* AgIn [P3m1, No. 156], +1.6% uniaxial strain along [0001]: PBEsol mean Fermi velocity ⟨v_F⟩ 9.336 10⁵ m/s, elastic strain energy 1.049 meV/atom, uniaxial normal stress (compression negative) 0.627 GPa